PBEsol run on KLi2SbSe3S [Cm] finished: calculated E_gap = 1.26 eV